Calculated properties

| compound | case | theory | remark | result |
|---|---|---|---|---|
| dehydrated a-SiO$_{2}$ (strained, exposed Si sites, 1.4 free OH nm⁻²) | C atom (bonded to 2 H and 2 C; C-C 1.52 to 1.53 Å) of intact adsorbed BuOH, coverage 0.69 × 10¹⁴ cm⁻² | r²SCAN ΔSCF on r²SCAN+rVV10 geometries | not checked against measurements; one small patch, and a learned potential made the glass; the surface is metastable, as it has a lower form | core-level C 1s binding-energy shift (relative to C bonded to 2 H and 2 C in gaseous BuOH, 1.52 and 1.52 Å from its heavy neighbours) 0.38 eV; initial-state part of the C 1s shift (relative to C bonded to 2 H and 2 C in gaseous BuOH, 1.52 and 1.52 Å from its heavy neighbours) 1.24 eV; final-state (screening) part of the C 1s shift (relative to C bonded to 2 H and 2 C in gaseous BuOH, 1.52 and 1.52 Å from its heavy neighbours) -0.86 eV |
| OH-terminated amorphous HfO$_{2}$ (6.7 OH nm⁻²) | C atom (in C5HF6O2; bonded to H and 2 C) of reacted hexafluoroacetylacetone (enol) (split into C5HF6O2 (on Hf) and H (on O)), coverage 0.84 × 10¹⁴ cm⁻² | HSE06 ΔSCF on r²SCAN+rVV10 geometries | not checked against measurements; one small patch, and a learned potential made the glass; other products may be lower | C 1s XPS chemical shift with respect to gaseous hfacH (C bonded to H and 2 C) -2.44 eV |
| bare Ru(0001) surface | C atom (bonded to H and 2 C; one of 2 alike) of intact adsorbed MgCp2, coverage 0.99 × 10¹⁴ cm⁻² | RPBE ΔSCF on r²SCAN+rVV10 geometries | not checked against measurements; partly dissociated, with a bond stretched by over 18% | core-level C 1s binding-energy shift (relative to C bonded to H, 2 C and Mg in gaseous MgCp2, after adding the adsorbate-free surface's work function) -0.73 eV |